* Pt2AcO4 (space group #88): PBEsol ΔHf -1.63 eV atom⁻¹
* Ba12Ho7AlO24 (space group R-3): HSE06 ΔHf -3.06 eV atom⁻¹
* KNaCuAs (space group #51): r2SCAN ΔHf -0.42 eV atom⁻¹
* CrVO4-type indium(III) phosphate: r2SCAN ΔHf -2.25 eV atom⁻¹
* Sc2TiCrC4 (space group #71): r2SCAN ΔHf -0.53 eV atom⁻¹
* iron(III) oxide (space group #148): r2SCAN ΔHf -1.59 eV atom⁻¹; vs measured: Fe2O3 (hematite, R-3c): formation enthalpy = -196.5 kcal/mol (298 K)
* K2Cr5O12 (space group #216): r2SCAN ΔHf -2.12 eV atom⁻¹
* Th2Al3C4 (space group #156): PBE ΔHf -0.19 eV atom⁻¹
* FeCr(BO3)2 (space group #148): PBE ΔHf -1.98 eV atom⁻¹
* Be3Al2Si5C8 (space group #156), no spin: r2SCAN ΔHf -0.23 eV atom⁻¹
* CsMgF3 (space group Pm-3m): PBE0 ΔHf -3.30 eV atom⁻¹
* Cs2HfTe3 (space group Cmcm): r2SCAN+rVV10 ΔHf -1.23 eV atom⁻¹